formula & symmetry & functional & largest local magnetic moment (spin contribution) [μ_B] \\
\hline
CeGaO3 (cerium gallate) & R-3c & GGA-PBEsol & 0.972 \\